Simulation summary

Task: estimate the LAK on r2SCAN geometries result for a Ga atom (bonded to 4 O; 3.09 Å from the defect) at an O vacancy (charge +2; the missing O was bonded to 3 In and 1 Zn; nearest metals In at 2.2 Å, Zn at 2.3 Å, In at 2.4 Å, In at 2.6 Å and Ga at 3.1 Å) in amorphous InGaZnO4 (remark: such values missed their lab check; a learned potential made the glass).
Answer: ⁷¹Ga QCC (C_Q) -18.5 MHz

Task: estimate the r2SCAN result for a Ga atom (bonded to 5 O at 1.81 to 2.03 Å) in Ga<sub>2</sub>O<sub>3</sub> (amorphous) (melt-quench model no. 1, without defects) (remark: such values missed their lab check; a learned potential made the glass; the sign means little, as η is near 1).
Answer: ⁷¹Ga QCC (C_Q) -10.5 MHz and η<sub>Q</sub> 0.90